According to HSE06, Zn₂Ge₂AsP₃ (space group C2) has a formation energy of -0.3 eV/atom.
At the r²SCAN+rVV10 level, InAsSe3 (space group Pnma) shows a formation energy of -0.4 eV/atom.
At the HSE06 level, SnZn₃K₂P₄ (space group Cm) shows a formation energy of -0.4 eV/atom.
At the r²SCAN+rVV10 level, CuIr₂Ni₂ (space group C2/m) shows a formation energy of 0.1 eV/atom.
At the r²SCAN+rVV10 level, In₆MgAs₄Se₄ (space group P-42m) shows a formation energy of -0.6 eV/atom.
According to r²SCAN+U, Cu2ZnNiO4 (space group P2/c) has a formation energy of -1.1 eV/atom.
At the r²SCAN+rVV10 level, TaAu₃Te₄ (space group P-43m) shows a formation energy of -0.2 eV/atom.
At the HSE06 level, Cu₂RbSiS₂F₃ (space group P-4) shows a formation energy of -1.8 eV/atom.
According to r²SCAN+rVV10, NH₄Na₂Tl₃Be₂InAlF₁₄ (space group P1) has a formation energy of -2.5 eV/atom.
According to r²SCAN, MoTaCuO₆ (space group P2₁) has a formation energy of -2.1 eV/atom.
According to r²SCAN+rVV10, CdHgS₄ (space group P2₁/c) has a formation energy of -0.3 eV/atom.
At the r²SCAN level, AlMg₂Y₂LiB₁₂ (space group Pmm2) shows a formation energy of -0.4 eV/atom.
According to r²SCANh, Mg₂Ga₂C₅N₁₀ (space group P-1) has a formation energy of -0.3 eV/atom.
At the r²SCAN level, PtCo₇ (space group Fm-3m) shows a formation energy of 0.0 eV/atom.
According to HSE06, WTa₂TiSr₂O₁₂ (space group P3) has a formation energy of -3.0 eV/atom.
At the r²SCAN level, LuYO3 (space group P63/mmc) shows a formation energy of -3.8 eV/atom.
According to r²SCAN+rVV10, Mo₅Ni₃Si₆N₁₂F₁₂ (space group Pm) has a formation energy of -1.7 eV/atom.
At the r²SCAN level, Hf2CN (space group R-3m) shows a formation energy of -1.6 eV/atom.
At the r²SCAN+rVV10 level, TiP2Se6 (space group R3) shows a formation energy of -0.5 eV/atom.
At the r²SCAN+rVV10 level, PtTl₂I₆ (space group P2₁/c) shows a formation energy of -0.5 eV/atom.
According to HSE06, Ga₄Hg₂GeSiP₈ (space group P2) has a formation energy of -0.3 eV/atom.
According to r²SCAN, Y₄ON₃ (space group R-3m) has a formation energy of -2.3 eV/atom.
At the r²SCAN level, tin(II) selenide (SnSe) (space group P2₁3) shows a formation energy of -0.4 eV/atom. In experiments on SnSe (Pnma), the formation enthalpy is -21.7 kcal/mol, or -0.471 eV/atom (298 K, hot-zone calorimetry).
According to r²SCAN+U, W₂BaO₆ (space group C2/m) has a formation energy of -2.5 eV/atom.